DFT results

Crystal	Symmetry	Case	Functional	Surface energy [J/m2]
monoclinic Co₂Fe₆Mn (100)	C2/m, No. 12	-	r²SCAN	2.32
tetragonal BeSbAs (001)	P4₁2₁2, No. 92	-	r²SCAN	0.49
Si15C16P	I-43m	(411) surface	r²SCAN	3.43
monoclinic AgCuP₄ (010)	Pc, No. 7	-	r²SCAN	0.95
BaCeO3	Pnma	(121) surface	r²SCAN	0.89
tetragonal Rh₂Mo₅Ti₃ (105)	P4/mmm, No. 123	-	r²SCAN	2.57
HfTi2N3	Immm	(105) surface	r²SCAN	1.86
rhombohedral ordered BiSb₀.₅As₀.₅ (0001)	R3m, No. 160	-	r²SCAN+rVV10	0.40
Ni3Rh8	C2/m	(201) surface	r²SCAN	2.56
tetragonal TiPt₂O₆ (112)	P4₂/mnm, No. 136	-	r²SCAN+U	1.77
monoclinic Ga₂Hg₃S₂Cl₄ (010)	C2/m, No. 12	-	r²SCAN	0.13
orthorhombic IrAuAg₂S₄ (110)	Pbam, No. 55	-	r²SCAN	0.61